According to HSE06, As replacing Ga near the interface of Al2O3 on As-terminated GaAs(001) (2.5 Å deep in GaAs at the lower interface 2, As-terminated GaAs(001)/Al2O3, 4 As neighbours) (remark: one site in one model; this method missed its lab check) has an isotropic As-75 hyperfine coupling of the atom with the most spin (charge state +1) of 339.3 MHz.

According to HSE06, an As dangling bond (backed by one As, one Ga and one In) with added O near the interface of Al2O3 on As-terminated In0.5Ga0.5As(001) (0.9 Å into the In0.5Ga0.5As from interface 1, the upper As-terminated (001) face of In0.5Ga0.5As against Al2O3) (remark: one site in one model; the passivant doesn't stay bonded at the defect; the defect moves or rebonds away from this site; this method missed its lab check) has an isotropic As-75 hyperfine coupling of the atom with the most spin (charge state -2) of 184.2 MHz.